formula & space group & system & functional & result \\
\hline
Pt$_{4}$SSe$_{4}$Te$_{3}$ & Pm & free-standing 2D crystal, 2 layers & r²SCAN+D3(BJ) & average DOS within approximately ±0.2 eV of the Fermi level 0.231 states/eV per atom \\
OsAl & Pm-3m & (110) surface, 6.4 Å film & r2SCAN & average DOS within approximately ±0.2 eV of the Fermi level 0.908 states/eV per atom \\
indium(III) telluride (0001) surface & R-3c & 13.3 Å film & HSE06 & average DOS within approximately ±0.2 eV of the Fermi level 0.262 states/eV per atom \\
Ca$_{2}$Pd$_{6}$Ga (001) surface & C2/m & 17.6 Å film & HSE06 & average DOS within approximately ±0.2 eV of the Fermi level 0.252 states/eV per atom \\
Co3PtPd2 & - & (100) film, about 11 Å thick (on the ordered crystal's own axes) & r2SCAN & average DOS within approximately ±0.2 eV of the Fermi level 0.877 states/eV per atom; degree of spin polarisation around E$_{F}$ -68.54 %; largest atomic spin magnetic moment 2.186 μB \\
MgPtNiAl & F-43m & (110) surface, 8.5 Å film & HSE06 & average DOS within approximately ±0.2 eV of the Fermi level 0.305 states/eV per atom \\
Ca$_{2}$BiAs (110) surface & P4/mmm & 12.5 Å film & r²SCAN+SOC & average DOS within approximately ±0.2 eV of the Fermi level 0.546 states/eV per atom \\
Nb3Al2 & P4/mbm & (100) surface, 10.4 Å film & r2SCAN & average DOS within approximately ±0.2 eV of the Fermi level 0.719 states/eV per atom \\